Computed values

When the gas-phase ion-pair formation e⁻ + Nb(vinyl)Cl4 → NbCl4⁻ + C2H3⁺ + e⁻ is calculated with PBE0-D3(BJ)//ωB97X-D3(BJ) (remark: not checked against measurements), the thermodynamic energy threshold E_thr at 0 K is 8.12 eV.

We ran ωB97M-V//ωB97X-D3(BJ) on the polar dissociation of an isolated InH3(AsH3) molecule to InH2(AsH3)⁺ and H⁻ by electron impact (remark: not checked against measurements) and found that its thermodynamic energy threshold E_thr at 0 K is 8.22 eV.